First-principles data

According to r2SCAN, the (210) surface of MnP-type FeAs (Pnma) has a WF of 4.67 eV. At the r2SCAN+rVV10 level, the (1 0 1) surface plane of calcium lanthanum tin nitride (CaLa2SnN) (P4/mmm) shows a WF of 2.50 eV.